| formula | space group | method | computed energy band gap [eV] |
|---|---|---|---|
| MgPb2Br2F4 | No. 99 | r2SCAN+rVV10 | 3.55 |
| Fr2TeAt6 | No. 225 | HSE06 | 1.16 |